GGA-PBEsol predicts that a neutral Cs vacancy in CsRbHgSn (Amm2) (32-atom cell) has an average displacement of first-nearest-neighbor atoms away from the defect site of -0.081 Å and a maximum atomic displacement in the host lattice of 0.638 Å.
HSE predicts that the (10-11) hexagonal SrBi₂O₆ surface (P6₃/mcm) (6.6 Å film) has a valence band maximum below the vacuum level of 7.91 eV.
LDA predicts that a neutral Mg antisite on the Sb site in orthorhombic Mg₂Pt₅Sb (Pbam) (32-atom cell, from the pure elements) (remark: doubtful: it includes the strain energy of another functional's geometry) has a formation energy E_f of -1.18 eV.
SOGGA gives the (001) orthorhombic ZrPtPd₂ surface (Cmcm) (9.2 Å film) a DOS within ~0.2 eV of E_F of 0.335 states/eV per atom.
GGA-PBEsol predicts that MgTi5 (P-6m2) has a mean atomic volume of 17.5 Å³/atom.
HSE predicts that orthorhombic GaBiO₄ (Cmmm) has a theoretical maximum bandgap in the neighbourhood of the Fermi energy of 1.733 eV and a theoretical E_LUMO − E_HOMO of 0.774 eV.
r²SCAN gives orthorhombic Mn₁₂W₂CrFe (Imm2) (remark: doubtful) a magnetic moment per atom of 0.46 μB per atom.
GGA-PBEsol gives the (110) tetragonal Mg₂SeTe surface (I-42d) (8.8 Å film) a surface energy per unit area of 0.42 J/m².
r²SCAN+rVV10 predicts that Ga substituting for Zn (4-fold site) in orthorhombic Sr₂Zn₃InAl₄ (C222) (1 in 9) (remark: doubtful: it includes the strain energy of another functional's geometry) has a ΔE_sub of -0.18 eV.
HSE06+D3(BJ) gives monoclinic HfPt₃S₈ (C2/m) a theoretical maximum bandgap in the neighbourhood of the Fermi energy of 1.498 eV and a theoretical E_LUMO − E_HOMO of 1.498 eV.
HISS+SOC gives the (11-20) rhombohedral LiLa₂TaO₆ surface (R-3) (5.7 Å film) a valence band maximum below the vacuum level of 7.25 eV.
GGA-PBEsol predicts that Re substituting for Si in SiO2 (P6322) (8.33% Re) (remark: doubtful: differences from other cells or methods may come from unequal k-meshes, smearings or other settings) has a max. atomic spin moment m_s of 0.474 Bohr magnetons.
r²SCAN predicts that Zr substituting for Nb (site 2 of 2) in trigonal Ta₃Nb₂Mo₂P₇ (P3m1) (1 in 6) has a DOS within ~0.4 eV of E_F of 0.328 states/eV per atom.
mBEEF predicts that Bi substituting for Mn in thortveitite-type dimanganese diphosphate (1 in 8) (remark: not the ground state; doubtful: it includes the strain energy of another functional's geometry) has a ΔE_sub of 3.92 eV.
HSE predicts that the (110) cubic Cs₂TlMnCl₆ surface (Fm-3m) (14.9 Å film) has a theoretical bandgap of 0.00 eV.
mBEEF predicts that monoclinic Hf₂Zr₂CoRuSi₄ (Cm) has a DOS within ~0.4 eV of E_F of 0.534 states/eV per atom.
GGA-PBEsol gives a neutral Zr antisite on the Hf site in orthorhombic Hf₂ZrTiSi₈ (C222) (24-atom cell, from the pure elements) a formation energy E_f of -0.12 eV.
HSE gives Mg substituting for Sc in monoclinic ScTi₂InC (P2/m) (1 in 6) a DOS within ~0.4 eV of E_F of 0.461 states/eV per atom.
MACE-MPA-0 (machine-learned potential) predicts that the neutral Pd vacancy (site 1 of 6) in tetragonal Pd₁₅AuIn₄ (P4/mmm) (40-atom cell, from the pure elements) has a formation energy E_f of 1.07 eV.
BLYP+D3(BJ) gives a neutral native Sb interstitial in triclinic Sb₂SeTe₂ (P-1) (30-atom cell, from the pure elements) (remark: doubtful: it includes the strain energy of another functional's geometry) a formation energy E_f of 1.97 eV.
GGA-PBEsol gives the (11-20) hexagonal Au₃Ag surface (P-6m2) (7.1 Å film) a surface energy per unit area of 1.21 J/m².
r²SCAN+D3(BJ)-ATM gives the (010) monoclinic RuPSe surface (P2₁/c) (5.9 Å film) an E_vac − E_CBM of 4.71 eV.
HSE predicts that tetragonal Rb₂PdH₂ (I4/mmm) has an electron band mass of 0.36 mₑ.
r²SCAN+rVV10 predicts that the (0001) rhombohedral Sc₄Co₂Cu surface (R-3m) (7.0 Å film) has a surface energy per unit area of 1.28 J/m².